{"formula": "dissociation of adsorbed N₂H₄ into adsorbed NH₂NH and H on Ru(10-15)", "xc": "harmonic transition-state theory on optB88-vdW//rev-vdW-DF2", "remark": "the same calculation in rev-vdW-DF2 missed its lab check on barriers", "base-10 logarithm of the forward reaction rate constant in s⁻¹ at 200 °C": 7.6, "base-10 logarithm of the forward reaction rate constant in s⁻¹ at 300 °C": 8.6, "base-10 logarithm of the forward reaction rate constant in s⁻¹ at 400 °C": 9.3, "log10 of the site-normalized backward rate constant in s⁻¹ at unit coverages, 300 °C": 3.5, "log10 of the reaction probability per incident gas molecule at 300 °C": 0.0}
{"formula": "reaction MoO(PhEt)* → Mo(PhEt)* + O* on Mo(321)", "case": "PhEt: ethylbenzene", "xc": "harmonic transition-state theory on rev-vdW-DF2", "remark": "this method missed its lab check on barriers", "base-10 logarithm of the forward reaction rate constant in s⁻¹ at 200 °C": 2.3, "base-10 logarithm of the forward reaction rate constant in s⁻¹ at 300 °C": 4.1, "base-10 logarithm of the forward reaction rate constant in s⁻¹ at 400 °C": 5.4, "log10 of the site-normalized backward rate constant in s⁻¹ at unit coverages, 300 °C": 4.9}